Calculated properties

| compound | space group | case | theory | result |
|---|---|---|---|---|
| tetragonal Zn$_3$N$_2$ (trizinc dinitride) | I4/mmm, no. 139 | - | PBEsol | N(E) within ~0.2 eV of E$_F$ 0.101 states/eV per atom |
| orthorhombic Li$_2$Si$_3$O$_7$ (lithium trisilicate) | Pbcm, no. 57 | +0.8% uniaxial deformation along [100] | r2SCAN | CBM effective mass 0.55 m_e |
| tetragonal KLaZrSnO$_6$ | P$\bar{4}$2c, no. 112 | - | r2SCAN | CBM effective mass 0.57 m_e |
| CrPd4Au3 | I4/mmm | no spin | r2SCAN | N(E) within ~0.4 eV of E$_F$ 1.119 states/eV per atom |